{"compound": "orthorhombic NpUNaS₄", "space_group": "Imma, #74", "method": "r2SCAN+rVV10", "average Bader volume per Na atom [Å3]": 10.7, "average Bader volume per U atom [Å3]": 20.1, "average Bader volume per Np atom [Å3]": 20.9, "average Bader volume per S atom [Å3]": 35.1}
{"compound": "monoclinic C₁₀H₈N₂", "space_group": "P2₁/c, #14", "method": "r2SCAN+rVV10", "average Bader volume per C atom [Å3]": 11.4, "average Bader volume per H atom [Å3]": 6.6, "average Bader volume per N atom [Å3]": 16.9}